Simulation summary

DFT-HSE06 gives O-site As in wurtzite zinc(II) oxide [P63mc] (charge +1, spin 1, about C1 symmetry, nucleus: Zn with 3 O at 1.92 Å and 1 As at 2.47 Å, 2.47 Å from the atom with the most spin) (remark: the isotropic part lacks core polarization) a principal component of A(⁶⁷Zn) with the smallest absolute value of 6.01 MHz, a ⁶⁷Zn principal hyperfine coupling constant (intermediate in magnitude) of -10.0 MHz and a principal component of A(⁶⁷Zn) with the largest absolute value of -10.4 MHz.